| crystal | symmetry | system | theory | remark | result |
|---|---|---|---|---|---|
| clean strained Si(001)-(2×1), ε∥ = +1.5% | - | reaction SiH4(g) → SiH3* + H* (dissociative adsorption) at the two atoms of one dimer (bare Si and bare Si), 2.44 nm² cell | r2SCAN+rVV10 | not checked against measurements | adsorption energy of the reactant before it reacts (negative values mean binding) -0.41 eV; energy of reaction, from isolated reactants to product -2.26 eV |
| the gas-phase ion-pair formation e⁻ + WOF → WF⁺ + O⁻ + e⁻ | - | - | CCSD(T)//ωB97X-D3(BJ) | not checked against measurements | thermochemical threshold at 0 K 14.40 eV |
| gas-phase ion-pair formation e⁻ + Mo(allyl)(CO) → Mo(allyl)⁻ + CO⁺ + e⁻ | - | - | PBE0-D3(BJ)//ωB97X-D3(BJ) | not checked against measurements; a ground state's spin is unsure | thermochemical threshold at 0 K 15.04 eV |
| 3-atom Al cluster on Ru(0001), with a full layer of H in fcc hollows | - | lowest form found, unreacted with the surface | RPBE | the same calculation in r2SCAN+rVV10 missed its lab check; rests on an intact structure that is metastable against reacting with the surface | Eb = [n E_adatom/slab − E_cluster/slab − (n − 1) E_slab]/n 0.45 eV; E_detach (one atom to an isolated adatom) 0.67 eV; ΔE per atom relative to bulk metal 0.37 eV; energy released per atom on forming the adsorbed cluster from free gas-phase atoms (positive if exothermic) 2.79 eV |
| atomic N overlayer on CsCl-type RuSi(110) terminated by both Ru and Si | - | 0.97 nm² cell | rev-vdW-DF2 | not checked against measurements | ΔEf per adsorbate at 1.0 nm^-2 vs. N2(g), mean -0.11 eV |
| the reaction CHCHC(CHC)CHCH* + O* → CHCHC(CHC)CHC* + OH* on Ni(111) | - | - | harmonic transition-state theory on optB88-vdW//rev-vdW-DF2 | the same calculation in rev-vdW-DF2 missed its lab check on barriers | base-10 logarithm of the per-site forward rate constant in s⁻¹ at 200 °C and unit coverages -0.6; base-10 logarithm of the per-site forward rate constant in s⁻¹ at 300 °C and unit coverages 1.8; base-10 logarithm of the per-site forward rate constant in s⁻¹ at 400 °C and unit coverages 3.6; log10 kb (s⁻¹ per site, unit coverages) at 300 °C 3.2 |
| Hf(OEt)4 adsorbed on amorphous SiO2 with 2.1 OSiMe3 and 2.1 OH per nm² | - | coverage 0.69 per nm², intact | rev-vdW-DF2//r2SCAN+rVV10 | not checked against measurements; one small patch, and a learned potential made the glass; counts from the monomer, though the vapour can be largely dimers; the surface is metastable, as it has a lower form | energy of adsorption, negative when adsorption is favorable -1.05 eV |
| amorphous InGaZnO4 of low density (5.53 g/cm³) | - | O atom (bonded to 3 In and 1 Zn; 3.66 Å from the defect) at interstitial H (charge -1; as a hydroxyl; nearest metals Ga at 2.4 Å, In at 2.6 Å, In at 2.8 Å, Ga at 2.8 Å and In at 2.8 Å) | r2SCAN | such values missed their lab check; a learned potential made the glass; the structure isn't a minimum in HSE06; metals trap two of the electrons, and in HSE06 such forms are almost never as stable as charge +1; includes a lasting rearrangement of the glass | ¹⁷O quadrupole coupling constant (C_Q) 0.63 MHz; quadrupolar asymmetry parameter ηQ 0.32 |
| saturated AlN(10-10) with one Al–NH2 bond per topmost Al and one N–H bond per topmost N | - | band of the C-H stretch of CH2 bonded to C and N (the 2nd highest in wavenumber of 3 such; one mode per cell) at the reacting site after the step N-H* + Hf(NEtMe)4 → N-Hf(NEtMe)3* + HNEtMe, 0.9 nm² cell | PBEsol | the product may have lower forms | ω_harm 2912 1/cm |
| aluminum-rich antiphase boundary in CsCl-type ScAl lying on (1 1 1) with a phase shift of 1/2[1 -1 1] | - | - | LAK + Landauer transport | the same calculation in r2SCAN missed its lab check on pure metals' clean boundaries | specific resistance 5.08 fΩ m²; average electron reflection coefficient 65.4 %; specific Landauer conductance (per unit area) 0.1287 ×10¹⁵ S/m² |
| bare cobalt(0001) | - | reaction Hf(NMe2)4 → C8H23HfN4* + H* (by C-H scission; Hf(NMe2)4 = tetrakis(dimethylamido)hafnium) at a full inhibitor layer of acetylacetone (enol) (bound by Hacac → C5H7O2* + ½ H2; 2.7 per nm²), 1.47 nm² cell, gas at 10 Pa | transition-state theory on r2SCAN+rVV10 | not checked against measurements; a product has no bond to the surface, and might desorb; from a constrained structure, not a true saddle; the inhibitors move aside, over an unknown barrier; with estimated vibrations | log10 of the backward rate constant (s⁻¹) at 250 °C 5.5 |
| bare molybdenum(110) | - | inhibitor layer of HCOOH (bound by HCOOH → CHO2* + ½ H2), 1.54 nm² cell | rev-vdW-DF2//r2SCAN+rVV10 | r2SCAN+rVV10 missed its lab check on layers' densities and losses; the full layer is bonded otherwise than a lone molecule | differential adsorption reaction energy per molecule, 6.5 → 7.2 molecules/nm² (negative = exothermic) -1.89 eV |
| bare Cu(111) | - | reaction RuO4 → RuO3* + O* at a full inhibitor layer of 1-hexyne (bound by BuCCH → C6H9* + ½ H2; 6.1 per nm²), less one molecule per cell,, 1.48 nm² cell | optB88-vdW//r2SCAN+rVV10 | not checked against measurements; from a constrained structure, not a true saddle | apparent barrier (transition state vs. separated reactants) -2.42 eV; ΔE‡ (from the adsorbed state) 0.45 eV; ΔE‡ shift of the TS level by the inhibitor (inhibited − uninhibited, best site on each) -0.53 eV |
| the reaction SiHCl2* → SiCl2* + H* on Si-terminated Mo5Si3(110) | - | - | harmonic transition-state theory on r2SCAN+rVV10//rev-vdW-DF2 | the same calculation in rev-vdW-DF2 missed its lab check on barriers | log10 of the forward rate constant in s⁻¹ at 200 °C 5.5; log10 of the forward rate constant in s⁻¹ at 300 °C 6.9; log10 of the forward rate constant in s⁻¹ at 400 °C 7.8; log10 kb (s⁻¹ per site, unit coverages) at 300 °C 5.5 |
| electron-induced dipolar dissociation of gaseous CoFCl into Cl⁻ and CoF⁺ | - | - | r2SCAN-D4//ωB97X-D3(BJ) | not checked against measurements | thermochemical threshold at 0 K 9.55 eV |
| Ag5Pb2O6 | P-31m | r2SCAN structure | r2SCAN+SOC + Boltzmann transport with a constant mean free path | the same calculation in r2SCAN missed its lab check | single-band carrier concentration at 295 K from the absolute value of the mean RH 0.694 ×10²² cm⁻³; Hall mobility μH at 295 K per nanometer of mean free path 1.81 cm²/Vs |
| gaseous Htriaz | - | name: 1,3-diisopropyltriazene | binary-encounter-Bethe (BEB) theory on Hartree-Fock orbitals with an ωB97M-V threshold | not checked against measurements | total EI cross section (10 eV) 0.212 Å²; total EI cross section (12 eV) 0.655 Å²; total EI cross section (15 eV) 2.02 Å²; total EI cross section (20 eV) 6.34 Å²; total EI cross section (30 eV) 13.3 Å²; total EI cross section (50 eV) 19.5 Å² |
| amorphous TiO2 surface bearing 4.1 OH groups per nm² | - | reaction O-H* + Ru(C6H6)(chd) → O-Ru(chd)(C6H6·H)* (Ru(C6H6)(chd) = (benzene)(1,3-cyclohexadiene)ruthenium), 1.46 nm² cell, gas at 10 Pa | transition-state theory on r2SCAN+rVV10 | this method missed its lab check on sticking probabilities; a lower path may exist; one patch of a glass that a learned potential made; with estimated vibrations | base-10 logarithm of the Arrhenius A factor for reaction from the adsorbed precursor state in s⁻¹ at 250 °C 11.8; log10[k(250 °C)/s⁻¹] for the adsorbed precursor state reacting -0.9 |
| the reaction SiH2Cl* → SiH2* + Cl* on Si-terminated Mo3Si(110) | - | - | rev-vdW-DF2 | this method missed its lab check | activation barrier relative to the adsorbed reactant 0.12 eV |
| gaseous NI3 | - | name: nitrogen triiodide | binary-encounter-Bethe (BEB) theory on Hartree-Fock orbitals with an ωB97M-V threshold | not checked against measurements | total EI cross section (10 eV) 0.330 Å²; total EI cross section (12 eV) 2.06 Å²; total EI cross section (15 eV) 5.03 Å²; total EI cross section (20 eV) 9.32 Å²; total EI cross section (30 eV) 14.1 Å²; total EI cross section (50 eV) 16.9 Å² |
| ML SnTe (structure type: SnS) | - | at -1% biaxial strain, relaxed from a polar start | r2SCAN | not checked against measurements | normal component of the 2D stress tensor along armchair (tension-positive convention) -0.36 N/m; zigzag component of the 2D stress (tension taken as positive) -0.60 N/m |
| a-Al2O3 with 7.2 OH groups per nm² after chemisorption of Ru(PhEt)(Et-chd) at a surface O-H site to form O-Ru(PhEt)(Et-chd·H)* | - | reaction Ru(PhEt)(Et-chd·H)* + H2 → RuH(PhEt)(Et-chd·H)* + H* (with that H on an atom that held the fragment), 1.11 nm² cell | r2SCAN+rVV10 | one patch of a glass that a learned potential made; the reference surface relaxed to a lower form; the slab has a lower form; the surface rearranged as it relaxed | Bader charge on the reacting O atom in the transition state -1.66 e; Bader charge on the reacting Ru atom in the transition state 0.83 e |
| Zn-Hf co-doped wurtzite GaN with 25% Zn and 25% Hf on the cation sites | - | stress-free, one quasi-random Ga24Zn12Hf12N48 cell | HSE06 | not checked against measurements | static dielectric constant perpendicular to c at fixed strain 10.86; low-frequency dielectric constant for E ∥ c, clamped cell 16.08 |
| Si3Ge (P-4m2) with Bi on 0.694% of the Si sites (2.5×10²⁰ cm⁻³) | - | ordered alloy, periodic array of neutral dopants, site beside 2 Si and 2 Ge, at the undoped r2SCAN lattice, site symmetry mm2, no spin-orbit coupling | LAK on r2SCAN geometries | not checked against measurements; another form is close in energy, and other methods may prefer it | free electrons per dopant 1 |